GAM gives CuAgZnGeS4 [I-4] a computed band-gap energy of 0.78 eV.
PET-OMat-S (machine-learned potential) gives Li3Cr2MoO6 [C2/m] a max. Γ phonon freq. (computed cell) of 588.7 cm-1.
HSE06 predicts that Cd2HgS3 [P63mc] has a computed band-gap energy of 1.44 eV.
SevenNet-0 (machine-learned potential) gives hexagonal PdCaO3 [P6322, No. 182] a bulk elastic modulus of 92 GPa.
HSE06 predicts that monoclinic ordered PtAs0.5P1.5 [P21, No. 4] has a formation enthalpy of -0.79 eV atom⁻¹.
PET-MAD-S 1.6 (machine-learned potential) gives tetragonal Ru3W5 [P-4m2, No. 115] a formation enthalpy of 0.10 eV atom⁻¹.
PBEsol predicts that rhombohedral B3AlPSb3 [R3m, No. 160] has a volume per atom of 18.4 A^3/atom.
HSE06 predicts that K2Ca2IBr5 [P1] has a mean nearest-neighbour (NN) distance of iodine for a coordination number of 4 of 3.319 Å.
r2SCAN+SOC gives rhombohedral Bi2AgK2Rb3 [R-3m, No. 166] a formation enthalpy of -0.46 eV atom⁻¹.
MN15-L predicts that BiSbSe3 [P21/m] has a computed band-gap energy of 0.84 eV.
r2SCAN predicts that NiPt5Fe2 [I4/mmm] has a volume per atom of 14.2 A^3/atom.
PET-OMAD-S (machine-learned potential) predicts that orthorhombic TaTi2Si6 [C222, No. 21] has a Voigt–Reuss–Hill shear modulus of 106.2 GPa, a Young's modulus E in the Hill approximation of 258.2 GPa, an isotropic Poisson ratio (VRH) of 0.215, a longitudinal acoustic velocity (polycrystalline average) of 7.059 km/s, a polycrystalline shear wave velocity of 4.251 km/s and a Debye temperature derived from elastic moduli of 581.0 K.